Calculated properties

- wurtzite aluminum nitride, scandium–sulfur complex (Sc_Al–S_N), charge 0, spin 1/2, about Cs symmetry, nucleus: N with 4 Al at 1.87 to 1.91 Å, 5.34 Å from the atom with the most spin: PBEsol on HSE06 geometries (remark: rough, as it's sensitive to the k-mesh) isotropic part of the nitrogen-14 hyperfine tensor 8.44 MHz, dipolar hyperfine coupling T of ¹⁴N (A∥ = A_iso + 2T) 0.14 MHz